formula & space group & theory & ΔHf [eV per atom] \\
\hline
CrFe5Al4 & P4/mmm & r2SCAN & -0.09 \\